Task: estimate the TASK result for InAlB2N4 in I-42m.
Answer: m_e* 0.34 m₀